[HSE] amorphous Ta2O5, Gd on Ta's site (remark: this method missed its lab check; a learned potential made the glass; only 3 of 6 sites gave a value): standard deviation of the vertical -2 → -1 trap level above the valence band edge, taken over sites = 0.28 eV
[r2SCAN+rVV10] amorphous Ti50Si24La13Nb13 oxide (remark: a learned potential made the glass): Cahill–Pohl κ_min at 300 K = 1.0 W/m·K, glass-limit thermal conductivity from Cahill's formula for T ≫ ΘD = 1.2 W/m·K, speed of sound (longitudinal) = 5.63 km s⁻¹, vT = 2.92 km s⁻¹